Simulation summary

| formula | system | functional | result |
|---|---|---|---|
| α-Al2O3 | defect pair of a Ca substitutional on Al and a Ge substitutional on Al, charge +1, spin 1/2, about C1 symmetry | PBEsol on HSE06 geometries | total aluminum spin population -0.01 electrons; total calcium spin population 0.02 electrons; total germanium spin population 0.00 electrons; total oxygen spin population 0.99 electrons |
| AlN | Ni substitutional on Al, charge 0, spin 3/2, about C3v symmetry | DD-PBE0 on HSE06 geometries | total aluminum spin population 0.08 electrons; total nitrogen spin population 0.95 electrons; total nickel spin population 1.97 electrons |